DFT results

| compound | space group | theory | remark | result | experimental value |
|---|---|---|---|---|---|
| CsTa5Te10 | Amm2 | r²SCAN+rVV10 | the magnetic order is undecided | site magnetic moment (max.) 0.48 μB; spontaneous magnetization 0.00 T; absolute spin polarisation at the Fermi level 0.00 %; min(E_non-FM) − EFM -3 meV per magnetic atom | - |
| Pd4Pt2Au3Bi | No. 99 | r²SCAN+rVV10 | the magnetic order is undecided | site magnetic moment (max.) 0.25 μB; spontaneous magnetization 0.03 T; absolute spin polarisation at the Fermi level 22 %; min(E_non-FM) − EFM 0.0 meV per magnetic atom | - |
| brownmillerite-type dicalcium ferrite | - | r²SCAN+U | - | site magnetic moment (max.) 3.89 μB; spontaneous magnetization 0.00 T; min(E_non-FM) − EFM -234 meV per magnetic atom | ordered moment = 4.5 μB (for Fe, 4.2 K) |
| MnCdZn14Ge16As24P8 | No. 1 | r²SCAN | - | site magnetic moment (max.) 4.04 μB | - |
| Mg7Co2O9 | No. 225 | HSE06 | the magnetic order is undecided | site magnetic moment (max.) 2.62 μB; spontaneous magnetization 0.00 T; min(E_non-FM) − EFM -9 meV per magnetic atom | - |
| Li2GdScNb20O32 | No. 1 | HSE06 | the magnetic order is undecided | site magnetic moment (max.) 6.88 μB; spontaneous magnetization 0.11 T | - |
| KCu9MgMnSb4S13 | No. 5 | HSE06 | the magnetic order is undecided | site magnetic moment (max.) 4.26 μB; spontaneous magnetization 0.10 T; min(E_non-FM) − EFM -0.1 meV per magnetic atom | - |
| CrTa16Mo7O48 | No. 1 | r²SCAN+U | the magnetic order is undecided | site magnetic moment (max.) 3.00 μB; spontaneous magnetization 0.03 T; min(E_non-FM) − EFM -11 meV per magnetic atom | - |
| Mg32PtV7O40 | No. 10 | r²SCAN+U | the magnetic order is undecided | site magnetic moment (max.) 2.24 μB; spontaneous magnetization 0.05 T; min(E_non-FM) − EFM -36 meV per magnetic atom | - |
| Ta3VSb12O32 | No. 1 | r²SCAN | the magnetic order is undecided | site magnetic moment (max.) 1.42 μB; spontaneous magnetization 0.04 T | - |
| Sc3Ni5B2 | No. 127 | r²SCAN | the magnetic order is undecided | site magnetic moment (max.) 0.17 μB; spontaneous magnetization 0.07 T; absolute spin polarisation at the Fermi level 8 %; min(E_non-FM) − EFM 2 meV per magnetic atom | - |
| CoIr2 | P63/mmc | LDA | - | site magnetic moment (max.) 1.43 μB; spontaneous magnetization 0.00 T; absolute spin polarisation at the Fermi level 0.00 %; min(E_non-FM) − EFM -36 meV per magnetic atom | - |
| Fe4Co3 | No. 166 | r²SCAN | - | site magnetic moment (max.) 2.87 μB; spontaneous magnetization 2.43 T; absolute spin polarisation at the Fermi level 42 %; min(E_non-FM) − EFM 155 meV per magnetic atom | - |
| Co3Ni2Pt | C2/m | r²SCAN | - | site magnetic moment (max.) 2.01 μB; absolute spin polarisation at the Fermi level 58 %; min(E_non-FM) − EFM 15.1 meV per magnetic atom | - |
| Sr8Ca7AuO16 | C2/m | r²SCAN0 | - | site magnetic moment (max.) 0.37 μB; spontaneous magnetization 0.02 T; min(E_non-FM) − EFM -0.3 meV per magnetic atom | - |
| pyrochlore dysprosium ruthenate | - | r²SCAN | 4f moments left out; the magnetic order is undecided | site magnetic moment (max.) 1.17 μB; spontaneous magnetization 0.00 T | - |